First-principles data

Compound  Symmetry  Case  Method  Remark  Result
C on O's site with added H near the interface of amorphous Al2O3 on amorphous InGaZnO4  -  6.3 Å into the amorphous InGaZnO4 from interface 2  hybrid DFT (HSE06)  one site in one model; one charge is only metastable; the glass itself may hold the carrier; the passivant doesn't stay bonded at the defect; the defect moves or rebonds away from this site; includes a wider rearrangement of the stack; an unsure charge correction; its depth differs with its charge; this method missed its lab check  transition level above valence band of amorphous InGaZnO4 (+7/+1) 3.42 eV
Cl on N's site beside Cl on N's site in free-standing monolayer h-BN  -  -  r²SCAN+rVV10  the same atoms are lower as another defect; such values missed their lab check  transition level above valence band (0/-1) 4.06 eV; transition level relative to the vacuum level (0/-1) -1.98 eV
aqueous conversion of [Ca(NO3)(OH)(H2O)5] (distorted pentagonal bipyramidal, singlet, ligand bound by 1 O) to [Ca(NO3)(OH)(H2O)4] (capped trigonal prismatic, singlet, ligand bound by 2 O)  -  balanced by liquid water; ligand, in any protonation state: nitrate  ωB97M-V/SMD//B3LYP-D4 with no outer waters  not checked against measurements  standard Gibbs energy change at 25 °C 0.3 kJ/mol
amorphous HfO2 between Ti3AlC(001) electrodes  -  O atom (bonded to 1 Ti at 1.95 Å and 3 Hf at 2.03 to 2.70 Å; 2.8 Å from the defect's centre; 1.9 Å into the amorphous HfO2 from the electrode's outer plane) at interstitial N (0.3 Å outside the electrode's outer plane) in a stack  r²SCAN ΔSCF  atoms' shifts narrowly missed their lab check; one small model of the interface; the stack's own moments are left out  core-level O 1s binding-energy shift (relative to the same atom without the defect) -0.22 eV
amorphous 4:1:1 indium-gallium-zinc oxide  -  O atom (bonded to 2 Ga and 1 Zn at 1.85 to 1.98 Å), pristine, quenched model 5  HSE06 on r²SCAN geometries  such values missed their lab check; a learned potential made the glass  quadrupole coupling C_Q of ¹⁷O 5.99 MHz
amorphous In-Ga-Zn oxide (In:Ga:Zn = 10:1:1)  -  In atom (bonded to 6 O; 3.53 Å from the defect) at interstitial H (charge -1; as a hydroxyl; nearest metals Zn at 2.5 Å, In at 2.6 Å, In at 2.8 Å, In at 2.9 Å and In at 3.3 Å)  HSE06 on r²SCAN geometries  such values missed their lab check, which had only other elements; a learned potential made the glass; it may ionize in a larger cell; metals trap two of the electrons, and in HSE06 such forms are almost never as stable as charge +1  quadrupole coupling C_Q of ¹¹⁵In 303 MHz
clean AlN(10-10)  -  band of the antisymmetric N-C stretch of CH3 bonded to N (mixed with the rock of CH3 bonded to N; the 2nd highest in wavenumber of 3 such; one mode per cell) at the reacting site after the step Hf(NMe2)4 → Hf(NMe2)3* + NMe2*, 0.9 nm² surface cell  rev-vdW-DF2  the product may have lower forms  mean length of the stretching bonds 1.471 Å
the reaction Ta(CH3)3Cl2* → Ta(CH2)(CH3)2Cl2* + H* on Al-terminated Al3Ta(110) precovered with 7.2 CH3 per nm²  -  1.4 nm² cell  RPBE//rev-vdW-DF2  the layer has a lower arrangement that the search missed; a lower path may have been missed  energy of the transition state relative to the gas-phase reactant 3.12 eV
monoclinic HfO2  -  lutetium-zirconium pair (Lu_{Hf}–Zr_{Hf}), charge 0, spin 1/2, about C1 symmetry, nucleus: O with 3 Hf at 2.04 to 2.20 Å, 2.69 Å from the atom with the most spin  DD-PBE0 on HSE06 geometries  -  isotropic ¹⁷O hyperfine coupling a -11.2 MHz; axial ¹⁷O hyperfine coupling b (A∥ = a + 2b) -11.5 MHz; quadrupole coupling eQVzz/h of ¹⁷O -1.73 MHz; net spin on the atom (in its Voronoi cell) 0.066 electrons
amorphous In-Ga oxide (In:Ga = 3:1)  -  Ga atom (neighbours O at 1.86, 1.98, 1.98, 1.98 and 2.03 Å; nearest metal In at 2.83 Å), defect-free, quenched sample 7  LAK ΔSCF on r²SCAN geometries  not checked against measurements; a learned potential made the glass  core-level Ga 2p binding-energy shift (relative to its element's mean in the defect-free film) 0.24 eV
a-In-Ga-O (cation ratio In:Ga = 1:1)  -  In atom (with a share of the trapped electrons; neighbours O at 2.02, 2.09 and 2.23 Å; nearest metal Ga at 2.69 Å; 1.57 Å from the defect) at an O vacancy holding one H (charge -1; as H on metal; the missing O was bonded to 3 In and 1 Ga; nearest metals In at 1.6 Å, Ga at 1.7 Å, In at 2.4 Å, In at 2.4 Å and Ga at 3.6 Å)  HSE06 ΔSCF on r²SCAN geometries  not checked against measurements; a learned potential made the glass; metals trap two of the electrons, and in HSE06 such forms are almost never as stable as charge +1; without the cell's charged background, about 0.2 eV higher per unit of positive charge  core-level In 3d binding-energy shift (relative to its element's mean in the defect-free film) -0.15 eV
hydroxylated (0001) surface of hexagonal La2O3 with 10.0 OH groups per nm²  -  Xe atom (no bond to the surface) of reacted XeF2 (split into Xe (with no bond to the surface) and 2 × F (on La)), adsorption density 0.83 nm⁻²  r²SCAN on r²SCAN+rVV10 geometries  one of several forms of this termination; the surface is metastable, as it has a lower form; other products may be lower  Bader charge of Xe (ground state) 0.02 e
SiO2(101) (α-cristobalite, single SiOH: 4.9 nm⁻²)  -  Zr atom (in C9H17N2O3Zr; bonded to 2 N and 3 C, and to O of the surface) of the adsorbed product of the step O-Zr(C5H5)(NMe2)2* + O3 → O-Zr(NMe2)2(C5H5O3)* (earlier: ZrCp(NMe2)3 binds at O-H and loses NMe2 as HNMe2), adsorption density 0.61 nm⁻²  HSE06 ΔSCF on r²SCAN+rVV10 geometries  not checked against measurements; the product may have lower forms; less sure for a transition metal in a compound  core-level Zr 3d5/2 binding-energy shift (relative to Zr bonded to 3 N and 5 C in gaseous ZrCp(NMe2)3) 0.67 eV
Au(111) (clean surface)  -  ordered monolayer of the amine C18H39N (R-NH2 → RNH2*, R = octadecyl), coverage 3.92 molecules nm⁻², 2 per surface cell  rev-vdW-DF2  this kind of calculation missed its lab check; without the herringbone reconstruction; not every molecule is bonded to the surface  monolayer thickness (from the uncoated surface's top atom to the molecules', not counting H) 18.3 Å
interstitial Y in Si-rich a-SiN:H (13 at.% H)  -  ground-state site in each structural model, averaged over models  DD-PBE0 on r²SCAN geometries  not checked against measurements; the glass is a bond-switching model; a charge between them is left out, as it didn't stay on the guest  transition level above valence band (+3/+1) 0.87 eV
step HCOOH* → HCO* + OH* on the (10-15) surface of ruthenium precovered with 1.8 (EtCp) per nm²  -  supercell area of 1.69 nm²  RPBE//rev-vdW-DF2  -  reverse activation barrier from the separately adsorbed products 1.20 eV
gaseous SnH2(PH3)  -  name: dihydrido(phosphine)tin  binary-encounter-Bethe (BEB) theory on G0W0 levels//ωB97X-D3(BJ)  not checked against measurements  total electron-impact ionization cross section at 50 eV 11.3 Å²; total electron-impact ionization cross section at 70 eV 10.9 Å²; total electron-impact ionization cross section at 100 eV 9.85 Å²; total electron-impact ionization cross section at 200 eV 7.01 Å²; total electron-impact ionization cross section at 500 eV 3.79 Å²; total electron-impact ionization cross section at 1000 eV 2.22 Å²
reaction CHC(CF3)O* + O* → CC(CF3)O* + OH* on the Rh(100) surface  -  -  r²SCAN+rVV10//rev-vdW-DF2  not checked against measurements  reaction energy (each species adsorbed separately) 0.27 eV
ordered Mg0.5Zn0.5Se  P-4m2  substitutional vanadium on the zinc site, alloy with ordered site occupancies  DD-RSH-CAM  this method missed its lab check on levels  emission width at 300 K (electron capture at charge +1) 0.42 eV
Cl loss from NiCl2* to give NiCl* and Cl* on the Si-terminated (111) facet of NiSi2 already carrying 6.1 I adatoms per nm²  -  supercell area of 1.15 nm²  r²SCAN+rVV10//rev-vdW-DF2  the same calculation in rev-vdW-DF2 missed its lab check on clean surfaces' barriers; further bonds break past the saddle  energy of the transition state less that on the clean surface, both relative to the gas 0.16 eV
β-Si3N4(0001) with 6.0 NH2/nm² and 6.0 NH/nm²  -  band of the antisymmetric deformation of CH3 bonded to C (mixed with the bend of CH bonded to two C and Ru; 3 modes per cell) at the reacting site after the step N-H* + Ru(EtCp)(dmpd) → N-Ru(EtCp)* + Hdmpd (dmpd = 2,4-dimethylpentadienyl), 1.5 nm² surface cell  DFT (PBEsol)  not checked against measurements; the product may have lower forms; rough, from few k-points  infrared intensity (per cell, summed over both in-plane directions) 18 km/mol
F-exchanged Ge(100)-(2×1):Cl (one Cl per dimer atom) with 6.3 Cl per nm² converted to F  -  reaction Cl(surface) + HF(g) → F(surface) + HCl(g), 1.28 nm² supercell  RPBE//r²SCAN+rVV10  r2SCAN+rVV10 missed its lab check on metals  mean reaction energy (from zero up to this coverage) 0.25 eV; mean reaction energy (from 4.7 per nm² up to this coverage) 0.27 eV
single Sr atom on S-deficient freestanding monolayer 1T-TiS2, with a closest pair of S atoms removed from the top and bottom surfaces  -  -  r²SCAN+rVV10  not checked against measurements; the empty opening is metastable  barrier to pass through the sheet from where it lands 1.95 eV
amorphous Ta2O5 with a surface OH density of 4.7 nm⁻²  -  etch step *Ta + *OH + HCl(g) + H2O(g) → *Ta-Cl + H2O(g) + H2O(g) (HCl turning OH into H2O, with H2O as the proton's relay), site Ta initially bonded to O at 1.90, 1.90, 1.90, 2.04, 2.09 and 2.10 Å, 1.27 nm² cell  r²SCAN+rVV10  one patch of a glass that a learned potential made; the saddle covers only a later part of the step; the surface is metastable, as it has a lower form; charges from the smooth valence density  Bader charge of the reacting Cl atom at the transition state -0.72 e
ZrO2 + 12.5 at.% Gd (cation basis), orthorhombic Pbca, antipolar, with 3.12% of O sites empty to balance the dopant charge  -  in-plane cell vectors of the polar phase's (111) plane scaled by +2% biaxial strain, own orientation of lowest energy, one special quasi-random Zr28Gd4O62 cell  HSE06 on r²SCAN+rVV10 geometries  not checked against measurements; the polar phase is strongly distorted; a more distorted form of the stress-free polar phase is lower  energy relative to the polar Pca21 film -16.6 meV per formula unit
solid Ir2(cod)2Cl2  -  molecular crystal, space group Pbca, 8 formula units per primitive cell  rev-vdW-DF2  -  shortest intermolecular Ir-C contact 3.83 Å
ZnO  P63mc  wurtzite structure, in uniaxial strain normal to (0001), lateral lattice held  DFT (r2SCAN)  -  strain energy (at 1.2% tensile strain) 1.3 meV/atom; strain energy (at 3% tensile strain) 7.5 meV/atom; strain energy (at 6% tensile strain) 29.3 meV/atom; strain energy (at 9% tensile strain) 64.7 meV/atom; strain energy (at 12% tensile strain) 111.3 meV/atom; strain energy (at 13.5% tensile strain) 137.3 meV/atom
amorphous 2:1:1 indium-gallium-zinc oxide  -  O atom (bonded to 3 In and 1 Zn; 3.10 Å from the defect) at an O vacancy with one H 2.2 Å away (charge -1; as H on metal; the missing O was bonded to 1 In and 2 Ga; the metals nearest to the vacant site are Ga at 1.0 Å, Ga at 1.8 Å, In at 2.7 Å, In at 3.0 Å and Zn at 3.4 Å)  HSE06 on r²SCAN geometries  such values missed their lab check; a learned potential made the glass; metals trap two of the electrons, and in HSE06 such forms are almost never as stable as charge +1  quadrupole coupling C_Q of ¹⁷O 1.38 MHz
amorphous 2:1:2 indium-gallium-zinc oxide  -  Zn atom (bonded to 4 O at 1.90 to 2.10 Å), pristine, quenched model 5  DFT (r2SCAN)  such values missed their lab check; a learned potential made the glass  quadrupole coupling C_Q of ⁶⁷Zn 21.4 MHz; field-gradient asymmetry η 0.82
bilayer of GaSe-type GaInS2 (S-In-Ga-S from the bottom) on SnSe2 with its upper layer shifted 7/12 of the cell's long diagonal from AbC CbbC stacking  -  letters from the bottom, anions uppercase, strained to a common lattice, AbC AccA reached at 1/3  r²SCAN+rVV10  not checked against measurements  energy relative to AbC AccA stacking 12.94 meV per unit cell; interlayer spacing between the facing atomic planes 3.218 Å; electrostatic potential step (vacuum above minus below) 316.3 mV
WSi2  I4/mmm  freestanding (110) thin film (t = 1.14 nm), slab of 5 atomic layers, ordered O adlayer (5.6 atoms/nm²) on the top surface  DFT (r2SCAN)  -  height of O above the film's highest atom 1.12 Å; shortest distance from adsorbed O to Si 1.84 Å; shortest distance from adsorbed O to W 2.12 Å
WO3  P21/c  substitutional zinc on the tungsten site (Zn_{W}), Δμ_i = 0 for all elements, relative to the elemental phases  rev-vdW-DF2 with HSE06 band edges  not checked against measurements  formation energy with Fermi level in mid gap 8.41 eV; most stable charge with Fermi level in mid gap 0.00 e